{"formula": "colquiriite-type FeCaLiF₆", "xc": "r2SCAN+U", "ρ_calc [g/cc]": 3.24, "energy relative to competing phases [meV/atom]": -7}